{"formula": "LiBe2GaSe4", "sg": "Pmn21", "xc": "r²SCAN+rVV10", "lattice thermal conductivity along the a axis at 300 K from the Boltzmann transport equation with r2SCAN [W/m-K]": 14.68, "phonon thermal conductivity along b at 300 K from r²SCAN Boltzmann transport calculations [W/m-K]": 13.73, "κL,c(300 K) from DFT (r2SCAN) + phonon BTE [W/m-K]": 15.82, "MFP below which phonons contribute 50% of κ_lat at 300 K (r²SCAN, BTE) [nm]": 148.4, "isotopically pure average lattice thermal conductivity at 300 K (r2SCAN, BTE) [W/m-K]": 15.75, "four-phonon contribution to the total scattering rate of heat-carrying phonons at 300 K (BTE, r2SCAN) [%]": 6.1}
{"formula": "Sc3In5O12", "sg": "R-3", "xc": "r²SCAN", "E_f [eV per atom]": -2.58}